Calculated properties

Σ57 [11̄0](558) symmetric tilt GB in body-centered cubic molybdenum / r²SCAN (remark: not checked against measurements) / separation energy: 4.72 J/m²
the aqueous cleavage of the Ge-Ge bond of Ge(GeH3)(SiH3)(OH)-GeH3 (a cluster model of SiGe) by HF, 3 further explicit waters, etchant at 1 mol/L, an alternative to the lowest path found, direct path with no adduct / LC-ωPBE-D3(BJ)/SMD//B3LYP-D4 (remark: this method missed its lab check; rough, as a constrained structure stands in for a saddle; ωB97M-V's barriers for Ge and SiGe are far above those from measured etch rates) / Gibbs free energy barrier at 25 °C (largest rise from the reactants or any preceding minimum): 155.8 kJ mol⁻¹
the reaction SiF4* → SiF3* + F* on Si-terminated NbSi2(10-12) / rev-vdW-DF2 / length of the breaking Si-F bond in the transition state: 1.73 Å / ν_imag of the transition state (magnitude, slab frozen): 75 1/cm / net QTAIM charge on the adsorbate in the transition state: -0.39 e / ZPE difference between transition state and initial state: -0.03 eV
Si penetration into NiAl(110) (Al/Ni termination), 1.4 Si atoms/nm², from its most stable site on the surface to that 2.15 to 4.3 Å deep / r2SCAN+rVV10 + harmonic transition-state theory on rescaled rev-vdW-DF2 geometries and vibrations (remark: not checked against measurements) / log₁₀(k/s⁻¹) at 200 °C: -35.2 / log₁₀(k/s⁻¹) at 300 °C: -26.9 / log₁₀(k/s⁻¹) at 400 °C: -21.1
the reaction WHF5* + H* → WF5* + H2* on W(110) / rev-vdW-DF2 (remark: this method puts whole depositions too far uphill) / surface reaction energy ΔE, each adsorbate in its own cell: -0.15 eV
substitutional Te on the S site in freestanding 1T-ZrS₂ monolayer / r2SCAN+rVV10 (remark: not checked against measurements) / charge-neutral formation energy, solid Te and α-S references: 1.20 eV
OH-terminated α-cristobalite SiO₂(101) with 4.9 single Si-OH groups per nm², band of the bend of OH bonded to Si (the higher in wavenumber of 2 such; one mode per cell) at the reacting site after the step O-HfCl3* + N2H4 → O-HfCl2(NHNH2)* + HCl (earlier: HfCl4 binds at O-H and loses Cl as HCl), 1.6 nm² cell / r2SCAN+rVV10 (remark: not checked against measurements; the product may have lower forms) / surface-normal component of the infrared intensity per cell: 0.2 km/mol
phosphosilicate glass with one P to eight Si (modelled as Si32P4O74), reaction Si-O + HF → Si-F + H-O of one molecule with one Si-O bond, at one 1.61 Å bond picked as typical, with the attacked Si bonded to 4 O, and the leaving O to 2 Si at an angle of 162° to the bond, in the product / r2SCAN+rVV10 (remark: the glass is a bond-switching model) / interatomic distance from the attacked Si center to the leaving-group O: 3.14 Å / r(Si_attacked–F_molecule): 1.58 Å / distance d(F–H) between the molecule's F and the H being transferred: 3.18 Å / interatomic distance between the departing O and the migrating H: 0.98 Å
clean (101) facet of anatase-phase TiO₂, ordered monolayer of the thiol C12H10S (R-SH → RS* + H*, R = biphenyl-4-yl, H* on a surface anion) / r2SCAN+rVV10 on rev-vdW-DF2 geometries (remark: this kind of calculation missed its lab check; at one density or more, protons moved, so the layer isn't quite the equation's product) / most stable coverage by energy per molecule (among 2.58, 3.45 and 5.17): 2.58 molecules/nm²
low-density a-InGaZnO₄ model with ρ = 5.53 g·cm⁻³, O atom (bonded to 1 In, 1 Ga and 1 Zn; 3.02 Å from the defect) at an O vacancy holding one H (charge -1; as H on metal; the missing O was bonded to 1 Ga and 2 Zn; nearest metals Zn at 1.8 Å, Zn at 2.5 Å, Ga at 2.7 Å, Zn at 3.4 Å and Ga at 3.8 Å) / LAK on r2SCAN geometries (remark: such values missed their lab check; a learned potential made the glass; metals trap two of the electrons, and in HSE06 such forms are almost never as stable as charge +1) / ¹⁷O quadrupolar coupling constant C_Q: 4.47 MHz
wurtzite ZnO with Mg on 4.17% of the cation sites, stress-free, one quasi-random Zn46Mg2O48 cell, single domain / GGA-PBEsol (remark: not checked against measurements) / C11: 202 GPa / C12: 123 GPa / C13: 109 GPa / C33: 214 GPa / C44: 37 GPa
amorphous oxide with a metal composition of In:Ga:Zn = 1:1:2, O atom (bonded to 3 In and 1 Zn; 3.44 Å from the defect) at interstitial H (charge +1; as a hydroxyl; nearest metals Zn at 2.4 Å, Zn at 2.6 Å, Zn at 2.9 Å, In at 2.9 Å and In at 3.4 Å) / r²SCAN (remark: not checked against measurements; a learned potential made the glass; without the cell's charged background, about 0.2 eV higher per unit of positive charge; with the core hole its sign may differ) / initial-state O 1s core-level binding energy shift relative to the O average in the defect-free film: 0.38 eV / initial-state chemical shift of the O 1s XPS binding energy from the same atom's defect-free value: 0.17 eV
rutile stannic oxide in P4₂/mnm, oxygen vacancies, charge +2, no free-carrier scattering, averaged over directions / r2SCAN + T-matrix and Boltzmann transport (remark: this method missed its lab check on dopants that give free carriers; the defect's scattering is probably a little low; a lower structure may have been missed; this charge state may not be the stable one) / critical defect density nc for a 10% loss of lattice thermal conductivity (LTC) at 300 K: 2.5e+19 per cm³ / critical defect density nc for a 50% loss of lattice thermal conductivity (LTC) at 300 K: 3.3e+20 per cm³
orthorhombic Pca2₁ Hf₀.₅Zr₀.₅O₂, (001) film at -2% biaxial strain, one quasi-random Hf16Zr16O64 cell, single domain, axis 1 the long one and 3 along the polarization as counted from fluorite / r²SCAN (remark: not checked against measurements) / e33: -0.71 C m⁻² / e31: -1.02 C m⁻² / e32: -1.66 C m⁻² / e15: -0.08 C m⁻² / e24: 0.82 C m⁻²
neutral Pd atom interacting with a neutral Ag atom in vacuum, lowest electronic state found, relative to the separate atoms / scalar-relativistic MP2 (remark: not checked against measurements) / energy relative to the separated atoms at R = 1 Å: 229.1 eV / energy relative to the separated atoms at R = 1.1 Å: 148.2 eV / energy relative to the separated atoms at R = 1.2 Å: 97.16 eV / energy relative to the separated atoms at R = 1.3 Å: 62.64 eV / energy relative to the separated atoms at R = 1.5 Å: 25.63 eV / energy relative to the separated atoms at R = 1.6 Å: 16.05 eV
SrTiO₃ (perovskite, 4 f.u.) with 1 Sc-for-Ti and 1 Nb-for-Ti substitutions, lowest arrangement found, stress-free, space group P1, pseudocubic axes a ≤ b ≤ c / DFT-LDA (remark: not checked against measurements) / a-axis length: 3.894 Å / lattice constant b: 3.899 Å / c-axis length: 3.948 Å / Vf.u.: 59.94 Å3 / avg. ∠M–X–M (X = anion linking MX₆ octahedra): 166.3 deg / max. cell-angle deviation from 90°: 0.2 deg